First-principles data

crystal; system; method; remark; result
RuO₄ adsorbed on the clean InP(110) surface; molecular adsorption, coverage 0.68 nm⁻²; r²SCAN+rVV10; "partly dissociated, with a bond stretched by over 18%; at best metastable, as a reacted form is lower in r2SCAN+rVV10"; "shortest bond from adsorbate O to surface In 2.17 Å; shortest bond from adsorbate O to surface P 1.58 Å; largest-magnitude change in Ru-O bond length on adsorption (signed) 0.418 Å"
CO₂ on the pristine bixbyite In₂O₃ (111) surface; molecular adsorption, coverage 0.56 nm⁻²; r²SCAN+rVV10; -; "shortest bond from adsorbate O to surface In 2.11 Å; shortest bond from adsorbate C to surface O 1.43 Å; largest-magnitude change in C-O bond length on adsorption (signed) 0.143 Å"